Calculated properties

Task: estimate the r2SCAN+rVV10 result for a short-circuited Pd(001)/PbZr0.5Ti0.5O3(001)/Pd(001) capacitor with a tetragonal P4mm film (16 cation planes thick, ending in (Zr,Ti)O2 below and PbO above, ordered alloy, fcc Pd strained to fit the film, single domain, polarized away from the top interface) (remark: not checked against measurements).
Answer: mean out-of-plane polar cation-anion offset in the bulk 0.42 Å

Q: What does ωB97M-V/SMD//B3LYP-D4 give for the aqueous-phase scission of the Si-O linkage by H3PO4 with H3O⁺ in the Si(CH3)2(OH)-OSi(OH)3 cluster representing a low-κ organosilicate dielectric (3 further explicit waters, etchant at 1 mol/L, its parts already together, associative path) (remark: this method missed its lab check)?
A: The gas-phase electronic part of the Gibbs energy barrier at 25 °C is 27.3 kJ/mol, the continuum solvation part of the Gibbs energy barrier at 25 °C is 0.8 kJ/mol, the zero-point part of the Gibbs energy barrier at 25 °C is 9.5 kJ/mol, the thermal enthalpy part of the Gibbs energy barrier at 25 °C is -1.9 kJ/mol and the entropic (-TΔS) part of the Gibbs energy barrier at 25 °C is 61.8 kJ/mol.